Computed values

The (013) surface of Sc5Ni4Si6 (Immm) (no spin) was studied in DFT (PBEsol), where its surface energy equals 1.83 J/m².

Within r2SCAN meta-GGA, the (112) facet of Sc2TiPt3 (Immm) is found to have a surface energy of 1.56 J/m².

The (001) facet of SrCa2Ti2O7 (Cmc21) was studied in r2SCAN meta-GGA, where its surface energy equals 1.19 J/m².

Within r2SCAN meta-GGA, the (105) facet of SrMn2As2 (I4/mmm) is found to have a surface energy of 0.68 J/m².